Computed values

Co substituting for Ni in C15 HfNi2 (space group Fd-3m) (1 in 16) was studied in vdW-DF-cx, where its D(E) averaged from about 0.4 eV below to about 0.4 eV above E_F equals 0.779 states/eV per atom.